Simulation summary

When Sr7CaAs4 in R3m (on the lattice of Sr7CaP4) is calculated with r2SCAN, the D(E) averaged from about 0.4 eV below to about 0.4 eV above E_F is 0.474 states/eV per atom.
When CuIn2AsSe2 in I-4m2 (-1.5% biaxial strain in the (001) plane) is calculated with B1WC, the calculated minimum direct band gap is 0.393 eV.
We ran SevenNet-0 (machine-learned potential) on Co4MnNi3B4 in Amm2 and found that its mean atomic volume is 8.8 Å^3/atom.
When Ga5N2As3 in Imm2 is calculated with r2SCAN (remark: without LO-TO splitting), the highest Γ-point phonon frequency is 618 cm⁻¹.
When Ta2ZrWC3 in R3m is calculated with optB88-vdW, the calculated E_g is 0.00 eV.
We ran HSE06 on pyrite-type ZnSe2 in Pa-3 and found that its calculated minimum direct band gap is 2.005 eV.
When tetragonal LaTa₂Ir₂ in I4/mmm is calculated with PET-MAD-S 1.6 (machine-learned potential), the isotropic shear modulus μ (Hill approximation) is 39.86 GPa, the VRH Young's modulus is 105.3 GPa, the elastic stiffness constant C11 is 167.9 GPa, the elastic stiffness constant C12 is 81.42 GPa, the elastic stiffness constant C13 is 62.79 GPa and the elastic stiffness constant C33 is 143.1 GPa.
We ran MACE-MPA-0 (machine-learned potential) on rhombohedral PbHg₃ZnS₅ in R3m (remark: without LO-TO splitting) and found that its highest Γ-point phonon frequency is 286 cm⁻¹.